## RaY2NiO5 (space group Immm)
r²SCAN+U shifted to the HSE06 gap results
refractive index in the long-wavelength limit: 2.03
high-frequency dielectric constant: 4.11
RI at 589 nm: 2.07
double refraction at long wavelengths: 0.037
optical birefringence at 589 nm: 0.041
V-number: 37

## chopinite tribasic magnesium phosphate (space group P2_1/c, no. 14)
r²SCAN shifted to the HSE06 gap results
refractive index in the long-wavelength limit: 1.61
high-frequency dielectric constant: 2.59
RI at 589 nm: 1.62
double refraction at long wavelengths: 0.023
optical birefringence at 589 nm: 0.023
V-number: 86
lab value: refractive index = 1.559 (farringtonite, at 589 nm, greatest principal value, natural mineral)

## Al10Si2O19 (space group Pm, no. 6)
r²SCAN shifted to the HSE06 gap results
refractive index in the long-wavelength limit: 1.60
high-frequency dielectric constant: 2.55
RI at 589 nm: 1.61
double refraction at long wavelengths: 0.015
optical birefringence at 589 nm: 0.015
V-number: 77

## barium disulfide (space group I4/mcm, no. 140)
r²SCAN+rVV10 shifted to the HSE06 gap results
refractive index in the long-wavelength limit: 2.23
high-frequency dielectric constant: 4.97
RI at 589 nm: 2.34
double refraction at long wavelengths: 0.175
optical birefringence at 589 nm: 0.197
E_onset (direct absorption, α = 1/μm): 2.91 eV

## Ba2SeCl2 (space group P-3m1, no. 164)
r²SCAN+rVV10 shifted to the HSE06 gap results
refractive index in the long-wavelength limit: 1.91
high-frequency dielectric constant: 3.67
RI at 589 nm: 1.97
double refraction at long wavelengths: 0.033
optical birefringence at 589 nm: 0.039
V-number: 22

## YIn3Br6 (space group P2_1/c, no. 14)
r²SCAN+rVV10 shifted to the HSE06 gap results
refractive index in the long-wavelength limit: 2.17
high-frequency dielectric constant: 4.70
RI at 589 nm: 2.29
double refraction at long wavelengths: 0.048
optical birefringence at 589 nm: 0.055
V-number: 12

## BaSrHgSn (space group F-43m, no. 216)
r²SCAN shifted to the HSE06 gap + SOC results
refractive index in the long-wavelength limit: 6.71
high-frequency dielectric constant: 45.0
RI at 589 nm: 2.66
E_onset (direct absorption, α = 1/μm): 0.33 eV
theoretical absorption onset relative to the band gap: 0.10 eV
E_onset (direct absorption, α = 10/μm): 0.64 eV

## C15H21BrO2 (space group P2_1, no. 4)
r²SCAN+rVV10 shifted to the HSE06 gap results
refractive index in the long-wavelength limit: 1.72
high-frequency dielectric constant: 2.96
RI at 589 nm: 1.75
double refraction at long wavelengths: 0.058
optical birefringence at 589 nm: 0.065
V-number: 34

## RbYP4O12 (space group P21/c)
r²SCAN shifted to the HSE06 gap results
refractive index in the long-wavelength limit: 1.61
high-frequency dielectric constant: 2.58
RI at 589 nm: 1.62
double refraction at long wavelengths: 0.009
optical birefringence at 589 nm: 0.009
V-number: 80

## Rb3CeAc2S6 (space group C2/m, no. 12)
r²SCAN+rVV10 shifted to the HSE06 gap results
refractive index in the long-wavelength limit: 1.94
high-frequency dielectric constant: 3.77
RI at 589 nm: 1.99
double refraction at long wavelengths: 0.075
optical birefringence at 589 nm: 0.085
V-number: 30

## Rb2MgThSe4 (space group P2/m)
r²SCAN+rVV10 shifted to the HSE06 gap results
refractive index in the long-wavelength limit: 2.26
high-frequency dielectric constant: 5.11
RI at 589 nm: 2.40
double refraction at long wavelengths: 0.110
optical birefringence at 589 nm: 0.152
E_onset (direct absorption, α = 1/μm): 3.21 eV

## trilayer nickelate La438
r²SCAN+U shifted to the HSE06 gap results
refractive index in the long-wavelength limit: 2.46
high-frequency dielectric constant: 6.06
RI at 589 nm: 1.75
double refraction at long wavelengths: 0.519
optical birefringence at 589 nm: 2.538
E_onset (direct absorption, α = 1/μm): 1.75 eV